{"formula": "Br2HoO2Tb", "sg": "P4mm, #99", "xc": "r²SCAN+rVV10", "volume [Å³/atom]": 19.9}